Simulation summary

transition-state theory with Eckart tunneling on ωB97M-V//ωB97X-D3(BJ) predicts that the protonolysis reaction W(CH$_3$)$_6$(g) + HBr(g) → W(CH$_3$)$_5$Br(g) + CH$_4$(g) (remark: this method missed its lab check on rates) has a log10 P$_{rxn}$ (per collision, T = 100 °C, high-pressure limit) of -9.8, a log10 P$_{rxn}$ (per collision, T = 200 °C, high-pressure limit) of -8.8, a log10 P$_{rxn}$ (per collision, T = 300 °C, high-pressure limit) of -8.1 and a log10 P$_{rxn}$ (per collision, T = 400 °C, high-pressure limit) of -7.6.
transition-state theory with Eckart tunneling on ωB97M-V//ωB97X-D3(BJ) gives the homogeneous gas reaction RuCl4 + CH3 → RuCl3 + CH3Cl (abstraction route) (remark: not checked against measurements; a ground state's spin is unsure; needs a change of spin, so may be far slower; another path, which needs no crossing of spins, may set the rate; overstated, as the saddle lies below the reactants) a high-pressure-limit log10 reaction probability per collision at 100 °C on the quartet surface of 0.0, a high-pressure-limit log10 reaction probability per collision at 200 °C on the quartet surface of -0.1, a high-pressure-limit log10 reaction probability per collision at 300 °C on the quartet surface of -0.3 and a high-pressure-limit log10 reaction probability per collision at 400 °C on the quartet surface of -0.6.
transition-state theory with Eckart tunneling on ωB97M-V//ωB97X-D3(BJ) gives the gas-phase oxidative addition NbCp(CO)3 + CH4 → NbH(CH3)Cp(CO)3 (remark: this method missed its lab check on rates; part of the path wasn't followed, so the barrier may be higher; may be far slower at low pressure) a log10 P$_{rxn}$ (per collision, T = 100 °C, high-pressure limit) of -13.4, a log10 P$_{rxn}$ (per collision, T = 200 °C, high-pressure limit) of -11.4, a log10 P$_{rxn}$ (per collision, T = 300 °C, high-pressure limit) of -10.0 and a log10 P$_{rxn}$ (per collision, T = 400 °C, high-pressure limit) of -9.0.
transition-state theory with Eckart tunneling on ωB97M-V//ωB97X-D3(BJ) gives the protonolysis reaction NbHF$_4$(g) + H$_2$(g) → NbH$_2$F$_3$(g) + HF(g) (remark: this method missed its lab check on rates) a log10 P$_{rxn}$ (per collision, T = 100 °C, high-pressure limit) of -24.1, a log10 P$_{rxn}$ (per collision, T = 200 °C, high-pressure limit) of -19.7, a log10 P$_{rxn}$ (per collision, T = 300 °C, high-pressure limit) of -16.8 and a log10 P$_{rxn}$ (per collision, T = 400 °C, high-pressure limit) of -14.8.
transition-state theory with Eckart tunneling on ωB97M-V//ωB97X-D3(BJ) gives the gas-phase oxidative addition Pt(CH3)2(CO) + HBr → PtH(CH3)2Br(CO) (remark: this method missed its lab check on rates; part of the path wasn't followed, so the barrier may be higher; overstated, as the saddle lies below the reactants; may be far slower at low pressure) a log10 P$_{rxn}$ (per collision, T = 100 °C, high-pressure limit) of -0.4, a log10 P$_{rxn}$ (per collision, T = 200 °C, high-pressure limit) of -1.0, a log10 P$_{rxn}$ (per collision, T = 300 °C, high-pressure limit) of -1.5 and a log10 P$_{rxn}$ (per collision, T = 400 °C, high-pressure limit) of -1.8.
transition-state theory with Eckart tunneling on ωB97M-V//ωB97X-D3(BJ) gives ReF$_6$ + Al(C$_2$H$_5$)$_3$ → Re(C$_2$H$_5$)F$_5$ + Al(C$_2$H$_5$)$_2$F (gas-phase ligand exchange) (remark: not checked against measurements; strong spin-orbit coupling is left out) a log10 P$_{rxn}$ (per collision, T = 100 °C, high-pressure limit) of -8.6, a log10 P$_{rxn}$ (per collision, T = 200 °C, high-pressure limit) of -8.2, a log10 P$_{rxn}$ (per collision, T = 300 °C, high-pressure limit) of -7.8 and a log10 P$_{rxn}$ (per collision, T = 400 °C, high-pressure limit) of -7.6.
transition-state theory with Eckart tunneling on ωB97M-V//ωB97X-D3(BJ) (ωB97X-V for some structures) predicts that the gas-phase ligand exchange MoO2(acac)2 + BH3 → MoH(O)2(acac) + BH2OC(CH3)(CHC(CH3)(O)) (acac: acetylacetonate) (remark: not checked against measurements; overstated, as the saddle lies below the reactants) has a log10 P$_{rxn}$ (per collision, T = 100 °C, high-pressure limit) of -3.3, a log10 P$_{rxn}$ (per collision, T = 200 °C, high-pressure limit) of -3.7, a log10 P$_{rxn}$ (per collision, T = 300 °C, high-pressure limit) of -3.9 and a log10 P$_{rxn}$ (per collision, T = 400 °C, high-pressure limit) of -4.1.
transition-state theory with Eckart tunneling on ωB97M-V//ωB97X-D3(BJ) predicts that the gas-phase protolysis AlH(CH3)2 + (CH3)3CNH2 → Al((CH3)3CNH)(CH3)2 + H2 (remark: this method missed its lab check on rates) has a log10 P$_{rxn}$ (per collision, T = 100 °C, high-pressure limit) of -6.4, a log10 P$_{rxn}$ (per collision, T = 200 °C, high-pressure limit) of -6.4, a log10 P$_{rxn}$ (per collision, T = 300 °C, high-pressure limit) of -6.3 and a log10 P$_{rxn}$ (per collision, T = 400 °C, high-pressure limit) of -6.2.
transition-state theory with Eckart tunneling on ωB97M-V//ωB97X-D3(BJ) gives the gas-phase ligand exchange WBr5 + SiH2Cl2 → WHBr4 + SiHBrCl2 (remark: not checked against measurements; strong spin-orbit coupling is left out) a log10 P$_{rxn}$ (per collision, T = 100 °C, high-pressure limit) of -13.8, a log10 P$_{rxn}$ (per collision, T = 200 °C, high-pressure limit) of -12.3, a log10 P$_{rxn}$ (per collision, T = 300 °C, high-pressure limit) of -11.2 and a log10 P$_{rxn}$ (per collision, T = 400 °C, high-pressure limit) of -10.5.
transition-state theory with Eckart tunneling on ωB97M-V//ωB97X-D3(BJ) predicts that the gas-phase reaction Hf(N(CH3)2)3Cp + HOSiH2OSiH2OH → Hf(OSiH2OSiH2OH)(N(CH3)2)2Cp + HN(CH3)2 (path: direct proton transfer from the second OH; second reactant: a molecular model of a pair of neighbouring silanols; surface modeled: silica) (remark: not checked against measurements; overstated, as the saddle lies below the reactants) has a log10 P$_{rxn}$ (per collision, T = 100 °C, high-pressure limit) of -2.2, a log10 P$_{rxn}$ (per collision, T = 200 °C, high-pressure limit) of -3.6, a log10 P$_{rxn}$ (per collision, T = 300 °C, high-pressure limit) of -4.6 and a log10 P$_{rxn}$ (per collision, T = 400 °C, high-pressure limit) of -5.2.
transition-state theory with Eckart tunneling on ωB97M-V//ωB97X-D3(BJ) predicts that the protolytic cleavage of a ligand from RhF$_6$ by (CH$_3$)$_3$CNH$_2$ yielding Rh((CH$_3$)$_3$CNH)F$_5$ and HF in the gas phase (remark: this method missed its lab check on rates; in ωB97M-V at 300 °C it's limited by collisions, so only an upper bound; overstated, as the saddle lies below the reactants) has a log10 P$_{rxn}$ (per collision, T = 100 °C, high-pressure limit) of 0.0, a log10 P$_{rxn}$ (per collision, T = 200 °C, high-pressure limit) of 0.0, a log10 P$_{rxn}$ (per collision, T = 300 °C, high-pressure limit) of 0.0 and a log10 P$_{rxn}$ (per collision, T = 400 °C, high-pressure limit) of 0.0.
transition-state theory with Eckart tunneling on ωB97M-V//ωB97X-D3(BJ) gives the gas-phase silylation MoHCp(CO)3 + Si2H6 → Mo(SiH3)Cp(CO)3 + SiH4 (remark: not checked against measurements) a log10 P$_{rxn}$ (per collision, T = 100 °C, high-pressure limit) of -44.4, a log10 P$_{rxn}$ (per collision, T = 200 °C, high-pressure limit) of -36.2, a log10 P$_{rxn}$ (per collision, T = 300 °C, high-pressure limit) of -30.9 and a log10 P$_{rxn}$ (per collision, T = 400 °C, high-pressure limit) of -27.1.
transition-state theory with Eckart tunneling on ωB97M-V//ωB97X-D3(BJ) (ωB97X-V for some structures) gives the protonolysis reaction RuOF$_4$(g) + HCOOH(g) → RuO(HCOO)F$_3$(g) + HF(g) (remark: this method missed its lab check on rates; overstated, as the saddle lies below the reactants) a log10 P$_{rxn}$ (per collision, T = 100 °C, high-pressure limit) of -2.6, a log10 P$_{rxn}$ (per collision, T = 200 °C, high-pressure limit) of -3.1, a log10 P$_{rxn}$ (per collision, T = 300 °C, high-pressure limit) of -3.4 and a log10 P$_{rxn}$ (per collision, T = 400 °C, high-pressure limit) of -3.6.
transition-state theory with Eckart tunneling on ωB97M-V//ωB97X-D3(BJ) predicts that the protonolysis reaction TaI$_5$(g) + CH$_3$CH$_2$OH(g) → Ta(CH$_3$CH$_2$O)I$_4$(g) + HI(g) (remark: this method missed its lab check on rates) has a log10 P$_{rxn}$ (per collision, T = 100 °C, high-pressure limit) of -3.9, a log10 P$_{rxn}$ (per collision, T = 200 °C, high-pressure limit) of -4.3, a log10 P$_{rxn}$ (per collision, T = 300 °C, high-pressure limit) of -4.5 and a log10 P$_{rxn}$ (per collision, T = 400 °C, high-pressure limit) of -4.6.
transition-state theory with Eckart tunneling on ωB97M-V//ωB97X-D3(BJ) predicts that SiH$_2$I$_2$ + BBr$_3$ → SiHBrI$_2$ + BHBr$_2$ (gas-phase ligand exchange) (remark: not checked against measurements) has a log10 P$_{rxn}$ (per collision, T = 100 °C, high-pressure limit) of -17.1, a log10 P$_{rxn}$ (per collision, T = 200 °C, high-pressure limit) of -14.8, a log10 P$_{rxn}$ (per collision, T = 300 °C, high-pressure limit) of -13.3 and a log10 P$_{rxn}$ (per collision, T = 400 °C, high-pressure limit) of -12.2.
transition-state theory with Eckart tunneling on ωB97M-V//ωB97X-D3(BJ) predicts that Al(CH$_3$)$_2$Cl + BCl$_3$ → Al(CH$_3$)Cl$_2$ + BCl$_2$CH$_3$ (gas-phase ligand exchange) (remark: not checked against measurements) has a log10 P$_{rxn}$ (per collision, T = 100 °C, high-pressure limit) of -7.5, a log10 P$_{rxn}$ (per collision, T = 200 °C, high-pressure limit) of -7.1, a log10 P$_{rxn}$ (per collision, T = 300 °C, high-pressure limit) of -6.9 and a log10 P$_{rxn}$ (per collision, T = 400 °C, high-pressure limit) of -6.6.
transition-state theory with Eckart tunneling on ωB97M-V//ωB97X-D3(BJ) predicts that the gas-phase ligand exchange WH2Cp2 + Al(C2H5)3 → WH(C2H5)Cp2 + AlH(C2H5)2 (remark: not checked against measurements) has a log10 P$_{rxn}$ (per collision, T = 100 °C, high-pressure limit) of -28.0, a log10 P$_{rxn}$ (per collision, T = 200 °C, high-pressure limit) of -23.6, a log10 P$_{rxn}$ (per collision, T = 300 °C, high-pressure limit) of -20.6 and a log10 P$_{rxn}$ (per collision, T = 400 °C, high-pressure limit) of -18.5.
transition-state theory with Eckart tunneling on ωB97M-V//ωB97X-D3(BJ) predicts that the gas-phase insertion pathway from SiH$_2$I$_2$ + SiF$_2$ to SiHF$_2$SiHI$_2$ (remark: this method missed its lab check on rates; may be far slower at low pressure) has a log10 P$_{rxn}$ (per collision, T = 100 °C, high-pressure limit) of -21.6, a log10 P$_{rxn}$ (per collision, T = 200 °C, high-pressure limit) of -18.1, a log10 P$_{rxn}$ (per collision, T = 300 °C, high-pressure limit) of -15.8 and a log10 P$_{rxn}$ (per collision, T = 400 °C, high-pressure limit) of -14.2.
transition-state theory with Eckart tunneling on ωB97M-V//ωB97X-D3(BJ) predicts that the homogeneous gas reaction MoO$_2$Br$_2$ + HCOOH → MoO(HCOO)(OH)Br$_2$ (addition route) (remark: not checked against measurements; may be far slower at low pressure) has a log10 P$_{rxn}$ (per collision, T = 100 °C, high-pressure limit) of -8.5, a log10 P$_{rxn}$ (per collision, T = 200 °C, high-pressure limit) of -8.0, a log10 P$_{rxn}$ (per collision, T = 300 °C, high-pressure limit) of -7.6 and a log10 P$_{rxn}$ (per collision, T = 400 °C, high-pressure limit) of -7.3.
transition-state theory with Eckart tunneling on ωB97M-V//ωB97X-D3(BJ) gives the protonolysis reaction MoO(NH$_2$)$_2$Cl$_2$(g) + NH$_3$(g) → MoO(NH$_2$)$_3$Cl(g) + HCl(g) (remark: this method missed its lab check on rates; a lower saddle may exist) a log10 P$_{rxn}$ (per collision, T = 100 °C, high-pressure limit) of -11.0, a log10 P$_{rxn}$ (per collision, T = 200 °C, high-pressure limit) of -9.7, a log10 P$_{rxn}$ (per collision, T = 300 °C, high-pressure limit) of -8.9 and a log10 P$_{rxn}$ (per collision, T = 400 °C, high-pressure limit) of -8.3.
transition-state theory with Eckart tunneling on ωB97M-V//ωB97X-D3(BJ) predicts that the gas-phase addition MoO2(acac)2 + SiH2Cl2 → MoO(SiH2ClO)(acac)2Cl (acac: acetylacetonate) (remark: not checked against measurements; part of the path wasn't followed, so the barrier may be higher; may be far slower at low pressure) has a log10 P$_{rxn}$ (per collision, T = 100 °C, high-pressure limit) of -13.8, a log10 P$_{rxn}$ (per collision, T = 200 °C, high-pressure limit) of -12.4, a log10 P$_{rxn}$ (per collision, T = 300 °C, high-pressure limit) of -11.4 and a log10 P$_{rxn}$ (per collision, T = 400 °C, high-pressure limit) of -10.7.
transition-state theory with Eckart tunneling on ωB97M-V//ωB97X-D3(BJ) gives the gas-phase protolysis Ni(dmap)2 + N2H4 → Ni(NH2NH)(dmap) + Hdmap (Hdmap: 1-dimethylamino-2-propanol, dmap: 1-dimethylamino-2-propoxide) (remark: this method missed its lab check on rates; spin-contaminated; part of the path wasn't followed, so the barrier may be higher) a log10 P$_{rxn}$ (per collision, T = 100 °C, high-pressure limit) of -14.0, a log10 P$_{rxn}$ (per collision, T = 200 °C, high-pressure limit) of -12.1, a log10 P$_{rxn}$ (per collision, T = 300 °C, high-pressure limit) of -10.9 and a log10 P$_{rxn}$ (per collision, T = 400 °C, high-pressure limit) of -10.0.
transition-state theory with Eckart tunneling on ωB97M-V//ωB97X-D3(BJ) gives the gas-phase reaction MoH2Cp2 + Si(OCH3)(OSiH3)3 → MoH2(CH3O)Cp + Si(OSiH3)3(cyclo[CHCHCHCHCH]) (second reactant: a molecular model of a methoxy group; surface modeled: silica) (remark: not checked against measurements) a log10 P$_{rxn}$ (per collision, T = 100 °C, high-pressure limit) of -37.9, a log10 P$_{rxn}$ (per collision, T = 200 °C, high-pressure limit) of -31.7, a log10 P$_{rxn}$ (per collision, T = 300 °C, high-pressure limit) of -27.5 and a log10 P$_{rxn}$ (per collision, T = 400 °C, high-pressure limit) of -24.6.
transition-state theory with Eckart tunneling on ωB97M-V//ωB97X-D3(BJ) predicts that the protolytic cleavage of a ligand from RhF$_6$ by CH$_3$C(O)OH yielding Rh(CH$_3$C(O)O)F$_5$ and HF in the gas phase (remark: this method missed its lab check on rates; overstated, as the saddle lies below the reactants) has a log10 P$_{rxn}$ (per collision, T = 100 °C, high-pressure limit) of 0.0, a log10 P$_{rxn}$ (per collision, T = 200 °C, high-pressure limit) of -0.2, a log10 P$_{rxn}$ (per collision, T = 300 °C, high-pressure limit) of -0.5 and a log10 P$_{rxn}$ (per collision, T = 400 °C, high-pressure limit) of -0.8.
transition-state theory with Eckart tunneling on ωB97M-V//ωB97X-D3(BJ) gives the oxidative addition reaction RhH(PF$_3$)$_3$ + Si$_2$H$_6$ → RhH(SiH$_3$)$_2$(PF$_3$)$_3$ in the gas phase (remark: this method missed its lab check on rates; overstated, as the saddle lies below the reactants; may be far slower at low pressure) a log10 P$_{rxn}$ (per collision, T = 100 °C, high-pressure limit) of -5.7, a log10 P$_{rxn}$ (per collision, T = 200 °C, high-pressure limit) of -5.7, a log10 P$_{rxn}$ (per collision, T = 300 °C, high-pressure limit) of -5.7 and a log10 P$_{rxn}$ (per collision, T = 400 °C, high-pressure limit) of -5.7.
transition-state theory with Eckart tunneling on ωB97M-V//ωB97X-D3(BJ) predicts that the oxidative addition reaction Pt(CH$_3$)$_2$(CO)$_2$ + SiH$_2$Cl$_2$ → Pt(SiH$_2$Cl)(CH$_3$)$_2$Cl(CO)$_2$ in the gas phase (remark: this method missed its lab check on rates; part of the path wasn't followed, so the barrier may be higher; may be far slower at low pressure) has a log10 P$_{rxn}$ (per collision, T = 100 °C, high-pressure limit) of -29.1, a log10 P$_{rxn}$ (per collision, T = 200 °C, high-pressure limit) of -24.2, a log10 P$_{rxn}$ (per collision, T = 300 °C, high-pressure limit) of -21.0 and a log10 P$_{rxn}$ (per collision, T = 400 °C, high-pressure limit) of -18.7.
transition-state theory with Eckart tunneling on ωB97M-V//ωB97X-D3(BJ) predicts that the gas-phase abstraction Ni(Me-amd)2 + CH3 → Ni(CH3NC(CH3)NCH2)(Me-amd) + CH4 (Me-amd: N,N'-dimethylacetamidinate) (remark: not checked against measurements) has a log10 P$_{rxn}$ (per collision, T = 100 °C, high-pressure limit) of -7.8, a log10 P$_{rxn}$ (per collision, T = 200 °C, high-pressure limit) of -7.0, a log10 P$_{rxn}$ (per collision, T = 300 °C, high-pressure limit) of -6.5 and a log10 P$_{rxn}$ (per collision, T = 400 °C, high-pressure limit) of -6.0.
transition-state theory with Eckart tunneling on ωB97M-V//ωB97X-D3(BJ) predicts that SiHCl$_2$CH$_3$ + Al(CH$_3$)$_3$ → SiHCl(CH$_3$)$_2$ + Al(CH$_3$)$_2$Cl (gas-phase ligand exchange) (remark: not checked against measurements) has a log10 P$_{rxn}$ (per collision, T = 100 °C, high-pressure limit) of -16.3, a log10 P$_{rxn}$ (per collision, T = 200 °C, high-pressure limit) of -14.2, a log10 P$_{rxn}$ (per collision, T = 300 °C, high-pressure limit) of -12.8 and a log10 P$_{rxn}$ (per collision, T = 400 °C, high-pressure limit) of -11.8.
transition-state theory with Eckart tunneling on ωB97M-V//ωB97X-D3(BJ) predicts that the gas-phase protolysis In(CH3)2(NH2) + NH3 → In(CH3)(NH2)2 + CH4 (remark: this method missed its lab check on rates) has a log10 P$_{rxn}$ (per collision, T = 100 °C, high-pressure limit) of -16.8, a log10 P$_{rxn}$ (per collision, T = 200 °C, high-pressure limit) of -14.4, a log10 P$_{rxn}$ (per collision, T = 300 °C, high-pressure limit) of -12.7 and a log10 P$_{rxn}$ (per collision, T = 400 °C, high-pressure limit) of -11.4.
transition-state theory with Eckart tunneling on ωB97M-V//ωB97X-D3(BJ) gives the gas-phase ligand exchange InF3 + SiH2Cl2 → InHF2 + SiHCl2F (remark: not checked against measurements; overstated, as the saddle lies below the reactants) a log10 P$_{rxn}$ (per collision, T = 100 °C, high-pressure limit) of -3.7, a log10 P$_{rxn}$ (per collision, T = 200 °C, high-pressure limit) of -4.0, a log10 P$_{rxn}$ (per collision, T = 300 °C, high-pressure limit) of -4.2 and a log10 P$_{rxn}$ (per collision, T = 400 °C, high-pressure limit) of -4.3.
transition-state theory with Eckart tunneling on ωB97M-V//ωB97X-D3(BJ) gives the gas-phase protolysis TaBr3F2 + HF → TaBr2F3 + HBr (remark: this method missed its lab check on rates) a log10 P$_{rxn}$ (per collision, T = 100 °C, high-pressure limit) of -3.0, a log10 P$_{rxn}$ (per collision, T = 200 °C, high-pressure limit) of -3.2, a log10 P$_{rxn}$ (per collision, T = 300 °C, high-pressure limit) of -3.3 and a log10 P$_{rxn}$ (per collision, T = 400 °C, high-pressure limit) of -3.3.
transition-state theory with Eckart tunneling on ωB97M-V//ωB97X-D3(BJ) gives the gas-phase oxidative addition MoHCp(CO)2 + H2 → MoH3Cp(CO)2 (remark: this method missed its lab check on rates; in ωB97M-V at 300 °C it's limited by collisions, so only an upper bound; overstated, as the saddle lies below the reactants; may be far slower at low pressure) a log10 P$_{rxn}$ (per collision, T = 100 °C, high-pressure limit) of 0.0, a log10 P$_{rxn}$ (per collision, T = 200 °C, high-pressure limit) of 0.0, a log10 P$_{rxn}$ (per collision, T = 300 °C, high-pressure limit) of 0.0 and a log10 P$_{rxn}$ (per collision, T = 400 °C, high-pressure limit) of 0.0.